DFT results

compound  system  method  remark  Ti–H bond length [Å]  minimum bond distance r_min(Ti–Si) [Å]  longest Ti–Si bond length [Å]  length of the Ti-C bond to the adsorbed species [Å]  length of the Ti-Ga bond to the adsorbed species [Å]
bare C54-phase TiSi2(001)  surface Ti atom (bonded to H and 7 Si, and to C and Ga of the adsorbate; level with the adsorbate-free surface's top heavy atom) beside reacted GaMe3 (split into C2H6Ga (on Si and Ti) and CH3 (on Si and Ti)), surface concentration Γ = 0.64 nm⁻²  r2SCAN+rVV10  the thin slab distorts; the surface is metastable, as it has a lower form; other products may be lower  2.20  2.52  2.88  2.76  2.93